Compound, Space group, System, Method, Remark, Thermoelectric power at 600 K and a carrier density of 1e+18 cm⁻³ [μV K⁻¹], Thermoelectric power at 600 K and a carrier density of 1e+19 cm⁻³ [μV K⁻¹], Thermoelectric power at 600 K and a carrier density of 1e+20 cm⁻³ [μV K⁻¹], Thermoelectric power at 600 K and a carrier density of 1e+21 cm⁻³ [μV K⁻¹]
tetragonal WOCl₄, I4, positive charge carriers (holes), HSE06+SOC, "The holes are so heavy that they may hop rather than move in bands, which the calculation assumes", 844, 646, 447, 248